Calculated properties

According to r2SCAN+rVV10, ThSrK<sub>2</sub>Te<sub>4</sub> (P2/m) has an effective hole mass parallel to b of 0.36 m_0, a hole effective mass at 7° from the a axis of 1.2 m_0 and a hole mass 7° off the ab-plane normal of 2.9 m_0.

According to DFT-r2SCAN, Nb4ZnC2As (P-6m2) has a bulk resistivity times mean free path along the axis where the product is largest of 21.7 ×10⁻¹⁶ Ω m².

According to DFT-r2SCAN, UNp$_5$S$_6$ (C2/m) has a DOS at E<sub>F</sub> with SOC of 0.55 per eV per atom.

According to DFT-r2SCAN, TiMnLi<sub>2</sub>Se<sub>4</sub> (P2/m) has a theoretical energy gap E<sub>g</sub> in the insulating spin channel of 0.78 eV.

According to DFT-r2SCAN, Co<sub>2</sub>Dy<sub>5</sub>B<sub>6</sub> (R-3m) has a modulus of rigidity of 77.4 GPa, an E-modulus of 187 GPa, a Poisson ratio of 0.21, a mass density of 8.54 g/cm^3, a bulk modulus B of 103 GPa and an A^U of 0.63.

According to DFT-r2SCAN, ScK<sub>3</sub>Sb<sub>2</sub>Se<sub>6</sub> (C2/m) has an E<sub>g</sub> (r2SCAN, no SOC) of 1.55 eV.

At the DFT-r2SCAN level, NpNa<sub>5</sub>O<sub>4</sub> (C2/m) shows an E_above_hull of 50 meV per atom, a cohesive energy E<sub>c</sub> of 4.09 eV atom⁻¹, a mass density of 4.08 g/cm^3 and a DFT+SOC formation energy of -1.983 eV atom⁻¹.

At the r2SCAN+U level, MnCuLa<sub>2</sub>O<sub>6</sub> (C2/m) shows an elastic stiffness C44 of 35.2 GPa, an elastic stiffness C55 of 76.9 GPa, an elastic stiffness C66 of 21.2 GPa, an elastic stiffness C15 of -37.9 GPa, an elastic stiffness C25 of -11.4 GPa and an elastic stiffness C35 of -23.5 GPa.

At the r2SCAN+rVV10 shifted to the HSE06 gap level, C<sub>15</sub>H<sub>19</sub>CuN<sub>3</sub>O<sub>2</sub> (P-1) shows a refractive index at 589 nm in a direction 31° from the a axis of 1.60, a n(589 nm) at 5° from c of 1.98 and a refractive index at 589 nm for light polarized at 34° to b of 2.06.

At the DFT-r2SCAN level, Zr5TaSb2 (I4/mcm) shows a modulus of rigidity of 55.0 GPa, an E-modulus of 141 GPa, a Poisson ratio of 0.28, a mass density of 8.18 g/cm^3, a bulk modulus B of 109 GPa and an A^U of 0.72.

At the r2SCAN+SOC level, AlGeTe (R-3m) shows a r²SCAN bandgap including SOC of 0.85 eV.

According to r2SCAN+rVV10, the Mössbauer hyperfine parameters of 121Sb in NO<sub>2</sub>SbF<sub>6</sub> (Cmmm) has a Sb IS vs. InSb of 10.09 mm/s, an antimony nuclear quadrupole coupling e²Qq of 1.49 mm/s, a principal EFG component V<sub>zz</sub> at the Sb site of -3.39 ×10²¹ V/m² and an EFG asymmetry parameter η at the Sb site of 0.69.

According to DFT-r2SCAN, In<sub>4</sub>Au<sub>3</sub>MgSr<sub>2</sub> (P-4m2) has an E<sub>form</sub> of -0.57 eV atom⁻¹.

According to r2SCAN+rVV10, SnCdCu<sub>2</sub>Te<sub>3</sub>S (Cm) has an electron density-of-states effective mass of 0.23 m_0, an effective conduction band density of states (300 K) of 2.8e+18 cm^-3, an energy separation to the next conduction band of 1.54 eV, a hole effective mass of 0.52 m_0, a hole DOS mass m<sub>dh</sub> of 0.89 m_0 and a 300 K effective density of valence-band states N<sub>V</sub> of 2.1e+19 cm^-3.

At the r2SCAN+rVV10 level, AgYSrBr<sub>6</sub> (P-31c) shows an energy separation between the two highest valence bands of 0.00 eV.

At the DFT-r2SCAN level, Ga<sub>2</sub>Pt<sub>2</sub>ScY (P-3m1) shows a principal EFG component V<sub>zz</sub> at the Ga site of 15.1 ×10²¹ V/m², an EFG asymmetry parameter η at the Ga site of 0.00, a size of the Ga NMR quadrupolar coupling C<sub>Q</sub> of 62.2 MHz and a highest Ga NQR frequency of 31.1 MHz.

At the DFT-r2SCAN level, Mo15S19 (P63/m) shows a DOS at the Fermi level of 0.52 per eV per atom.

According to DFT-HSE06, C6H4CuN4O2 (P21/c) has a largest magnitude of the magnetisation integrated over one Cu-centred atomic sphere of 0.71 μ_B.

According to DFT-r2SCAN, AlTiSc<sub>4</sub> (Cmmm) has a net spin moment of 0.00 μ_B/atom.

At the DFT-r2SCAN level, Ca3Zn2In2 (Cmmm) shows a volume-normalized absorption cross section of a small nanosphere in water (400–700 nm) of 28 μm²/μm³ and a volume-normalized absorption cross section of a small nanosphere in water (700–1350 nm) of 4.6 μm²/μm³.

At the DFT-r2SCAN level, Cu5Au6As (Immm) shows an imaginary part of the interband dielectric function at 0.5 eV of 107, an imaginary part of the interband dielectric function at 0.75 eV of 89, an imaginary part of the interband dielectric function at 1 eV of 58, an imaginary part of the interband dielectric function at 1.25 eV of 35, an imaginary part of the interband dielectric function at 1.5 eV of 25 and an imaginary part of the interband dielectric function at 2 eV of 16.

According to DFT-r2SCAN, Ba5Ga2Sb (I4/mcm) has a net spin moment of 0.28 μ_B/atom.

According to DFT-r2SCAN, YLa<sub>5</sub>S<sub>6</sub> (C2/m) has a volume-normalized absorption cross section of a small nanosphere in water (400–700 nm) of 50 μm²/μm³ and a volume-normalized absorption cross section of a small nanosphere in water (700–1350 nm) of 8.9 μm²/μm³.

According to DFT-r2SCAN, Mn2TaAl (P4/mmm) has a V/N of 14.8 Å3/atom.